## diamond-cubic germanium (space group Fd-3m, no. 227)
DFT (r2SCAN) results
lattice constant a: 5.675 Å
lab value: a = 5.66 Å (298 K)

## SnGe12Si3 (space group Pm, no. 6), In-on-Ge substitution (site 12 of 12), 1 out of 24
DFT-PBEsol results
lattice constant a: 7.008 Å
lattice constant b: 3.996 Å
lattice constant c: 13.52 Å
mean distance from the doped site to its 4 nearest neighbours: 2.615 Å
change in volume per atom: 1.294 %